Computed values

According to r2SCAN, La2PdCu3Al4 (P-4m2) has a formation energy of -0.52 eV atom⁻¹.
According to r2SCAN, RuPt2Au (R-3m) has an average Bader volume per Ru atom of 13.4 Å³, an average Bader volume per Pt atom of 15.9 Å³ and an average Bader volume per Au atom of 16.2 Å³.
According to r²SCAN + spin-orbit coupling, InAsS4 (I-4) has a VB spin splitting of 0.00 meV and a CB spin splitting of 0.00 meV.
At the r2SCAN level, GdCuIn (P-62m) shows an absolute value of the nuclear quadrupole coupling constant of indium of 127 MHz and a frequency of the uppermost In NQR line of 21.1 MHz.
At the r²SCAN+rVV10 level, fluorosulfuryl azide (N3SO2F) (Cc) shows a VB1–VB2 splitting of 0.00 eV.
At the r²SCAN+rVV10 level, Rb2GeSe3 (C2/m) shows a VB1–VB2 splitting of 0.02 eV.
At the r2SCAN level, Ti2VSb (P42/mmc) shows an average Bader volume per Ti atom of 13.0 Å³, an average Bader volume per V atom of 14.7 Å³ and an average Bader volume per Sb atom of 27.1 Å³.
At the r2SCAN level, Sc8As3PSe4 (R-3m) shows a real part of the dielectric function at 633 nm of 5.8 and an imaginary permittivity ε″ at 633 nm of 5.2.